{"formula": "Pb2CdSn2S5", "sg": "R3m", "xc": "r2SCAN+rVV10", "computed smallest direct gap [eV]": 0.396}
{"formula": "Nb3TeBr7", "sg": "P3m1", "case": "cell parameters taken from Nb3TeI7", "xc": "RS-DDH", "computed smallest direct gap [eV]": 1.727}
{"formula": "C10O10Re2", "sg": "C2/c", "xc": "LDA", "computed smallest direct gap [eV]": 2.901}
{"formula": "C4F6", "sg": "R-3m", "case": "at 4.5 GPa", "xc": "r²SCAN", "computed smallest direct gap [eV]": 6.385}
{"formula": "ordered Ag2Si0.5Ge0.5S3", "sg": "P1", "case": "uniaxial strain ε = +2% along [100]", "xc": "HSE06", "computed smallest direct gap [eV]": 1.907}
{"formula": "C3H6Cl6Si3", "sg": "P-1", "case": "under an applied pressure of 0.5 GPa", "xc": "DD-RSH-CAM", "computed smallest direct gap [eV]": 8.760}
{"formula": "SiSeO", "sg": "P31", "xc": "DD-r2SCANH", "computed smallest direct gap [eV]": 5.171}
{"formula": "zinc selenide", "sg": "P63mc", "case": "cell parameters taken from ZnS", "xc": "HSE06", "computed smallest direct gap [eV]": 3.035, "lab value": "unstrained ZnSe (sphalerite, F-43m): band gap = 2.58 eV (at Γ)"}